compound & symmetry & system & functional & remark & ¹⁰¹Ru NQCC (eQV_zz/h) [MHz] \\
\hline
rutile GeO2 & P42/mnm & Ru on Ge's site, charge +1, spin 3/2, about D2h symmetry, nucleus: Ru with 6 O at 1.91 to 1.94 Å, part of the defect and with the most spin & DD-PBE0 on HSE06 geometries & not checked against measurements & 59.6 \\
monoclinic ZrO2 & P21/c & Ru on Zr's site, charge +1, spin 3/2, about C1 symmetry, nucleus: Ru with 6 O at 1.87 to 2.06 Å, part of the defect and with the most spin & r²SCAN on HSE06 geometries & not checked against measurements & 55.6 \\